r2SCAN+rVV10 predicts that the 193Ir Mössbauer effect in rhodium iridium bromide (RhIrBr6) [C2, No. 5] has an Ir Mössbauer ΔE_Q of 0.44 mm/s, a zz component of the Ir electric-field-gradient tensor in its principal axis system of 2.84 ×10²¹ V/m² and an Ir-site field-gradient asymmetry parameter of 0.02.
r²SCAN gives the 193Ir Mössbauer spectrum of SrIrSn5 [P4/mmm] an Ir Mössbauer ΔE_Q of 0.99 mm/s, a zz component of the Ir electric-field-gradient tensor in its principal axis system of 6.42 ×10²¹ V/m² and an Ir-site field-gradient asymmetry parameter of 0.00.
r2SCAN+rVV10 predicts that the 197Au Mössbauer spectrum of Fr2AuI5 [I4mm] has an Au Mössbauer ΔE_Q of 0.53 mm/s, a zz component of the Au electric-field-gradient tensor in its principal axis system of 4.97 ×10²¹ V/m² and an Au-site field-gradient asymmetry parameter of 0.00.
r²SCAN predicts that the 193Ir Mössbauer effect in Cr2CoIr intermetallic [P4/mmm, No. 123] has an Ir Mössbauer ΔE_Q of 0.78 mm/s, a zz component of the Ir electric-field-gradient tensor in its principal axis system of 4.41 ×10²¹ V/m² and an Ir-site field-gradient asymmetry parameter of 0.97.
r²SCAN predicts that the 193Ir Mössbauer spectrum of Rb2IrTe3O12 [C2/m] has an Ir Mössbauer ΔE_Q of -4.06 mm/s, a zz component of the Ir electric-field-gradient tensor in its principal axis system of -25.9 ×10²¹ V/m² and an Ir-site field-gradient asymmetry parameter of 0.30.
r²SCAN gives the 197Au Mössbauer effect in Au4InBi intermetallic [F-43m, No. 216] an Au Mössbauer ΔE_Q of -2.70 mm/s, a zz component of the Au electric-field-gradient tensor in its principal axis system of -25.4 ×10²¹ V/m² and an Au-site field-gradient asymmetry parameter of 0.00.
r²SCAN predicts that the 193Ir Mössbauer effect in Ni12IrPt3 intermetallic [P4/mmm, No. 123] has an Ir Mössbauer ΔE_Q of -0.16 mm/s, a zz component of the Ir electric-field-gradient tensor in its principal axis system of -1.06 ×10²¹ V/m² and an Ir-site field-gradient asymmetry parameter of 0.00.
r²SCAN gives the 193Ir Mössbauer spectrum of Y2FeIrO7 [Imma] an Ir Mössbauer ΔE_Q of 2.50 mm/s, a zz component of the Ir electric-field-gradient tensor in its principal axis system of 15.2 ×10²¹ V/m² and an Ir-site field-gradient asymmetry parameter of 0.64.
r²SCAN predicts that the 197Au Mössbauer effect in potassium gold sulfide (KAuS5) [Ibam, No. 72] has an Au Mössbauer ΔE_Q of -5.21 mm/s, a zz component of the Au electric-field-gradient tensor in its principal axis system of -48.9 ×10²¹ V/m² and an Au-site field-gradient asymmetry parameter of 0.14.
r²SCAN predicts that the 197Au Mössbauer effect in calcium platinum gold germanide (Ca2Pt4AuGe3) [P-4m2, No. 115] has an Au Mössbauer ΔE_Q of -0.43 mm/s, a zz component of the Au electric-field-gradient tensor in its principal axis system of -4.09 ×10²¹ V/m² and an Au-site field-gradient asymmetry parameter of 0.00.
r²SCAN predicts that the 197Au Mössbauer effect in AuScGeS3 [Cmcm, No. 63] has an Au Mössbauer ΔE_Q of -4.40 mm/s, a zz component of the Au electric-field-gradient tensor in its principal axis system of -41.4 ×10²¹ V/m² and an Au-site field-gradient asymmetry parameter of 0.11.
r²SCAN predicts that the 193Ir Mössbauer effect in iridium indium boride (Ir4InB4) [P4_2/n, No. 86] has an Ir Mössbauer ΔE_Q of 2.89 mm/s, a zz component of the Ir electric-field-gradient tensor in its principal axis system of 16.9 ×10²¹ V/m² and an Ir-site field-gradient asymmetry parameter of 0.83.
r²SCAN predicts that the 193Ir Mössbauer effect in RhIr(BO3)2 [R-3, No. 148] has an Ir Mössbauer ΔE_Q of -0.39 mm/s, a zz component of the Ir electric-field-gradient tensor in its principal axis system of -2.53 ×10²¹ V/m² and an Ir-site field-gradient asymmetry parameter of 0.00.
r²SCAN gives the 197Au Mössbauer effect in AuSb2Se [Pmmm, No. 47] an Au Mössbauer ΔE_Q of 1.19 mm/s, a zz component of the Au electric-field-gradient tensor in its principal axis system of 11.1 ×10²¹ V/m² and an Au-site field-gradient asymmetry parameter of 0.23.
r²SCAN gives the 197Au Mössbauer effect in gadolinium gold selenide (GdAuSe2) [P-42_1m, No. 113] an Au Mössbauer ΔE_Q of 1.09 mm/s, a zz component of the Au electric-field-gradient tensor in its principal axis system of 10.3 ×10²¹ V/m² and an Au-site field-gradient asymmetry parameter of 0.00.
r²SCAN gives the 197Au Mössbauer effect in manganese iron gold nitride (MnFe2AuN) [P4/mmm, No. 123] an Au Mössbauer ΔE_Q of -0.09 mm/s, a zz component of the Au electric-field-gradient tensor in its principal axis system of -0.86 ×10²¹ V/m² and an Au-site field-gradient asymmetry parameter of 0.00.
r2SCAN+rVV10 predicts that the 197Au Mössbauer spectrum of Cs2AgAuCl6 [I4/mmm] has an Au Mössbauer ΔE_Q of -0.50 mm/s, a zz component of the Au electric-field-gradient tensor in its principal axis system of -4.67 ×10²¹ V/m² and an Au-site field-gradient asymmetry parameter of 0.00.
r²SCAN gives the 197Au Mössbauer effect in Zr3IrAu2Al3 intermetallic [P-62m, No. 189] an Au Mössbauer ΔE_Q of -0.93 mm/s, a zz component of the Au electric-field-gradient tensor in its principal axis system of -8.73 ×10²¹ V/m² and an Au-site field-gradient asymmetry parameter of 0.00.
r²SCAN gives the 197Au Mössbauer effect in Rh4AuAl5 intermetallic [P4/mmm, No. 123] an Au Mössbauer ΔE_Q of 0.76 mm/s, a zz component of the Au electric-field-gradient tensor in its principal axis system of 7.21 ×10²¹ V/m² and an Au-site field-gradient asymmetry parameter of 0.00.
r²SCAN predicts that the 193Ir Mössbauer spectrum of SrNi2Ir [R-3m] has an Ir Mössbauer ΔE_Q of 2.18 mm/s, a zz component of the Ir electric-field-gradient tensor in its principal axis system of 14.2 ×10²¹ V/m² and an Ir-site field-gradient asymmetry parameter of 0.00.
r²SCAN gives the 193Ir Mössbauer effect in iron iridium sulfide (FeIrS4) [P2_1/c, No. 14] an Ir Mössbauer ΔE_Q of -0.70 mm/s, a zz component of the Ir electric-field-gradient tensor in its principal axis system of -4.09 ×10²¹ V/m² and an Ir-site field-gradient asymmetry parameter of 0.82.
r²SCAN gives the 193Ir Mössbauer spectrum of YIr3Cu2 [P6/mmm] an Ir Mössbauer ΔE_Q of -3.69 mm/s, a zz component of the Ir electric-field-gradient tensor in its principal axis system of -23.9 ×10²¹ V/m² and an Ir-site field-gradient asymmetry parameter of 0.11.
r²SCAN gives the 193Ir Mössbauer effect in La2IrPtZn intermetallic [P4/nmm, No. 129] an Ir Mössbauer ΔE_Q of 1.98 mm/s, a zz component of the Ir electric-field-gradient tensor in its principal axis system of 12.8 ×10²¹ V/m² and an Ir-site field-gradient asymmetry parameter of 0.00.
r²SCAN predicts that the 193Ir Mössbauer effect in La2IrSn2 intermetallic [C2/m, No. 12] has an Ir Mössbauer ΔE_Q of 5.04 mm/s, a zz component of the Ir electric-field-gradient tensor in its principal axis system of 31.8 ×10²¹ V/m² and an Ir-site field-gradient asymmetry parameter of 0.41.
r²SCAN gives the 197Au Mössbauer effect in calcium yttrium gold selenide (CaYAuSe3) [P2_1/m, No. 11] an Au Mössbauer ΔE_Q of 2.34 mm/s, a zz component of the Au electric-field-gradient tensor in its principal axis system of 21.9 ×10²¹ V/m² and an Au-site field-gradient asymmetry parameter of 0.19.
r²SCAN gives the 193Ir Mössbauer effect in Ta3W2Ir intermetallic [P4/mmm, No. 123] an Ir Mössbauer ΔE_Q of -3.92 mm/s, a zz component of the Ir electric-field-gradient tensor in its principal axis system of -25.4 ×10²¹ V/m² and an Ir-site field-gradient asymmetry parameter of 0.00.
r²SCAN predicts that the 197Au Mössbauer spectrum of PdAuZn6 [C2/m] has an Au Mössbauer ΔE_Q of -1.01 mm/s, a zz component of the Au electric-field-gradient tensor in its principal axis system of -8.38 ×10²¹ V/m² and an Au-site field-gradient asymmetry parameter of 0.93.
r²SCAN predicts that the 197Au Mössbauer spectrum of Cu6Au2Ge [P2/m] has an Au Mössbauer ΔE_Q of -0.87 mm/s, a zz component of the Au electric-field-gradient tensor in its principal axis system of -7.97 ×10²¹ V/m² and an Au-site field-gradient asymmetry parameter of 0.42.
r²SCAN predicts that the 193Ir Mössbauer effect in VIr2Al8 intermetallic [Immm, No. 71] has an Ir Mössbauer ΔE_Q of -2.84 mm/s, a zz component of the Ir electric-field-gradient tensor in its principal axis system of -18.0 ×10²¹ V/m² and an Ir-site field-gradient asymmetry parameter of 0.37.
r²SCAN gives the 197Au Mössbauer effect in LaAuGaAl2 intermetallic [Imm2, No. 44] an Au Mössbauer ΔE_Q of 0.23 mm/s, a zz component of the Au electric-field-gradient tensor in its principal axis system of 1.90 ×10²¹ V/m² and an Au-site field-gradient asymmetry parameter of 1.
r²SCAN gives the 193Ir Mössbauer effect in rubidium iridium fluoride (RbIrF6) [R-3m, No. 166] an Ir Mössbauer ΔE_Q of -7.73 mm/s, a zz component of the Ir electric-field-gradient tensor in its principal axis system of -50.1 ×10²¹ V/m² and an Ir-site field-gradient asymmetry parameter of 0.00.
r2SCAN+rVV10 predicts that the 197Au Mössbauer effect in potassium gold iodide (K3AuI2) [Immm, No. 71] has an Au Mössbauer ΔE_Q of 0.14 mm/s, a zz component of the Au electric-field-gradient tensor in its principal axis system of 1.31 ×10²¹ V/m² and an Au-site field-gradient asymmetry parameter of 0.05.